First-principles data

| Compound | Space group | Case | Functional | Remark | Result |
|---|---|---|---|---|---|
| SnMoScN | P-6m2 | - | DFT-PBEsol | - | density of states within about 0.2 eV of the Fermi energy 0.412 states/eV per atom; polycrystalline shear modulus in the Voigt-Reuss-Hill approximation 73.01 GPa; polycrystalline Young's modulus (Hill) 188.8 GPa; elastic constant C11 240.0 GPa; elastic constant C12 106.4 GPa; elastic constant C13 101.4 GPa |
| Al2ScF9 | P-3m1 | - | SevenNet-l3i5 (machine-learned potential) | - | transverse elastic wave velocity in the polycrystal 4.654 km/s; θD from elastic constants 646.6 K |
| AlGaNP | Cc | - | DFT-r2SCAN | - | lattice constant a 7.015 Å; b lattice parameter 7.012 Å; unit-cell edge length c 5.965 Å; crystallographic density Dx 3.930 g/cm^3; ⟨dNN⟩ 2.043 Å; conventional unit-cell parameter β 125.3 deg |
| Ru (ruthenium metal) | - | under uniaxial strain of +3% in the [11-20] direction | vdW-DF3-opt2 | - | density of states within about 0.2 eV of the Fermi energy 0.829 states/eV per atom; average band velocity magnitude at EF 6.345 10⁵ m/s; E_strain 17.42 meV/atom; uniaxial normal stress (compression negative) 13.30 GPa |
| Pb3Si5Ge8 | R3m | - | DFT-PBEsol | without LO-TO splitting | highest Γ-point phonon frequency 371 1/cm |
| AuTi6Te2 | P-62m | - | SG4 | doubtful: the average over energy may be far from the value at the Fermi level itself, and can even change the other way | density of states within about 0.2 eV of the Fermi energy 0.840 states/eV per atom |
| Ga2Se2S | Cm | (100) plane strained biaxially by -1.5% | HSE06+D3(BJ) | - | computed energy band gap 1.9 eV |
| In2AgLiS4 | I-4 | - | DFT-PBEsol | - | compression modulus 49 GPa |